monoclinic hafnium dioxide, point defect Sr_Hf, total magnetization (μB): 0 for q = 0, 1 for q = -1, metastable minimum for q = 0 by DFT-r2SCAN (remark: one charge is never the lowest (negative U); such energies were too low in their lab check) → vertical transition energy for radiative electron capture, initial charge state 0 0.47 eV
4H-carborundum (P63mc), point defect Mo_i, μ_tot(q = +3) = 3 μB, μ_tot(q = +2) = 2 μB by DFT-r2SCAN (remark: the spin is unsure; such energies were too low in their lab check) → vertical transition energy for radiative electron capture, initial charge state +3 2.23 eV, E_abs for hole photoemission to the valence band from q = +3 (vertical) 0.37 eV